First-principles data

amorphous HfO2 with 6.7 OH per nm², C atom (bonded to H and 2 O) of intact adsorbed HCOOH, coverage 0.84 per nm²; r2SCAN on r2SCAN+rVV10 geometries (remark: one small patch, and a learned potential made the glass; at best metastable, as a reacted form is lower); ground-state Bader charge of C: 1.70 e
a-SiO2 (4.1 Si-CH3/nm²), C atom (in a molecule with no bond to the surface; bonded to 2 H, O and C; one of 4 alike) of intact adsorbed Si(OEt)4, at a coverage of 0.69/nm²; r2SCAN on r2SCAN+rVV10 geometries (remark: one small patch, and a learned potential made the glass); ground-state Bader charge of C: 0.52 e; final-state Bader charge of C, including the core-hole charge: -0.57 e; Bader electrons gained by the adsorbate upon core-hole creation (overestimates the charge transfer): 0.04; range of initial-state C 1s core-level shifts among like atoms (max − min): 0.25 eV